First-principles data

Task: estimate the PET-OMat-S+D3(BJ) (machine-learned potential) result for trigonal WSSe (P-3m1) (biaxially strained by +1.5% in the (0001) plane).
Answer: energy relative to the unstrained cell 6.472 meV/atom and mean in-plane stress, positive in tension 3.602 GPa

Task: estimate the GFN1-xTB (tight binding) result for trigonal W4Se7Te (P3m1) (biaxially strained by -3.6% in the (0001) plane).
Answer: energy relative to the unstrained cell 33.58 meV/atom and mean in-plane stress, positive in tension -8.576 GPa

Q: What does DFT (PBEsol) give for HfZrTi2O8 (Cm) (-3% uniaxial strain along [010], other dimensions held)?
A: The energy relative to the unstrained cell is 10.37 meV/atom and the uniaxial stress, positive in tension is -8.360 GPa.

Q: What does GFN1-xTB (tight binding) give for CoNi3Si8 (Pmmm) (-1% biaxial strain in the (001) plane)?
A: The energy relative to the unstrained cell is 1.108 meV/atom and the mean in-plane stress, positive in tension is -1.355 GPa.

Task: estimate the r2SCAN meta-GGA result for Ba2TiPbO6 (Amm2) (+1.5% biaxial strain in the (001) plane).
Answer: energy relative to the unstrained cell 4.896 meV/atom and mean in-plane stress, positive in tension 3.773 GPa

Task: estimate the PBE+D3(BJ) result for monoclinic InGa3As4 (Cm) (biaxially strained by +1.6% in the (100) plane, cell otherwise fixed).
Answer: energy relative to the unstrained cell 5.856 meV/atom and mean in-plane stress, positive in tension 2.264 GPa

Task: estimate the DFT (PBEsol) result for NaNO2 (Imm2) (+3% shear strain between [001] and [100]).
Answer: energy relative to the unstrained cell 0.183 meV/atom and shear stress 0.148 GPa

Q: What does GFN1-xTB (tight binding) give for rhombohedral GeBi2Te4 (R3m) (biaxially strained by +3% in the (0001) plane)?
A: The energy relative to the unstrained cell is 8.551 meV/atom and the mean in-plane stress, positive in tension is 1.571 GPa.

Q: What does MACE-MPA-0+D3(BJ) (machine-learned potential) give for trigonal Sn2GeSe6 (P-31m) (biaxially strained by +2.4% in the (0001) plane, cell otherwise fixed)?
A: The energy relative to the unstrained cell is 10.50 meV/atom and the mean in-plane stress, positive in tension is 2.698 GPa.

Task: estimate the PET-MAD-S 1.6+D3(BJ) (machine-learned potential) result for trigonal In2GaP2Sb (P3m1) (shear strain of +3% between the [0001] and [11-20] directions).
Answer: energy relative to the unstrained cell 1.679 meV/atom and shear stress 0.713 GPa

Task: estimate the PET-MAD-S 1.6 (machine-learned potential) result for lanthanum zirconate pyrochlore ([110] axis strained uniaxially by -1%).
Answer: energy relative to the unstrained cell 1.020 meV/atom and uniaxial stress, positive in tension -2.303 GPa

Task: estimate the PET-MAD-S 1.6 (machine-learned potential) result for orthorhombic In2Ga3N2As3 (Imm2) ([100] axis strained uniaxially by -0.5%).
Answer: energy relative to the unstrained cell 0.179 meV/atom and uniaxial stress, positive in tension -0.594 GPa

Task: estimate the DFT (PBEsol) result for Ga2AlPAs2 (I-4m2) (+1.5% uniaxial strain along [100]).
Answer: energy relative to the unstrained cell 1.678 meV/atom and uniaxial stress, positive in tension 1.699 GPa

Q: What does TPSS give for CuPt-ordered InGaSb2 (R3m) (biaxially strained by +2.4% in the (0001) plane, cell otherwise fixed)?
A: The energy relative to the unstrained cell is 10.55 meV/atom and the mean in-plane stress, positive in tension is 2.135 GPa.

Q: What does r²SCAN+rVV10+SOC give for trigonal Sc3InGa2N6 (P3m1) (biaxially strained by -3.6% in the (0001) plane)?
A: The energy relative to the unstrained cell is 48.73 meV/atom and the mean in-plane stress, positive in tension is -21.23 GPa.

Q: What does MACE-MPA-0 (machine-learned potential) give for tetragonal LaNdCuO4 (I4mm) ([110] axis strained uniaxially by -2.4%)?
A: The energy relative to the unstrained cell is 6.202 meV/atom and the uniaxial stress, positive in tension is -5.785 GPa.

Q: What does PET-OMat-S (machine-learned potential) give for tetragonal Ba2TiRuO6 (P4/mmm) (biaxially strained by -0.5% in the (001) plane)?
A: The energy relative to the unstrained cell is 0.610 meV/atom and the mean in-plane stress, positive in tension is -1.512 GPa.

Task: estimate the PET-OMat-S (machine-learned potential) result for CrFeO3 (R32) (+2.25% biaxial strain in the (11-20) plane).
Answer: energy relative to the unstrained cell 10.23 meV/atom and mean in-plane stress, positive in tension 6.837 GPa

Q: What does PET-MAD-S 1.6 (machine-learned potential) give for β-silicon nitride (biaxially strained by -0.5% in the (10-10) plane)?
A: The energy relative to the unstrained cell is 0.750 meV/atom and the mean in-plane stress, positive in tension is -2.348 GPa.

Q: What does MACE-MPA-0 (machine-learned potential) give for tetragonal HfSnSi2O8 (I-4m2) ([001] axis strained uniaxially by -1%)?
A: The energy relative to the unstrained cell is 1.227 meV/atom and the uniaxial stress, positive in tension is -3.589 GPa.

Q: What does Stillinger-Weber (force field) give for a 2D sheet of MoSTe (biaxially strained in plane by +3%)?
A: The energy relative to the unstrained cell is 16.73 meV/atom and the mean in-plane stress, positive in tension is 2.535 N/m.

Q: What does PBE+D3(BJ) give for ice VIII (H2O) (I41/amd) (+1% biaxial strain in the (001) plane, other dimensions held)?
A: The energy relative to the unstrained cell is -0.127 meV/atom and the mean in-plane stress, positive in tension is 0.594 GPa.

Task: estimate the DFT (PBE) result for monoclinic K6TaNbSe16 (C2) (biaxially strained by +2% in the (001) plane, cell otherwise fixed).
Answer: energy relative to the unstrained cell 2.285 meV/atom and mean in-plane stress, positive in tension 0.592 GPa

Q: What does DFT (PBEsol) give for tetragonal lithium thiophosphate (I-42m) ([110] axis strained uniaxially by -1%)?
A: The energy relative to the unstrained cell is 0.167 meV/atom and the uniaxial stress, positive in tension is -0.282 GPa.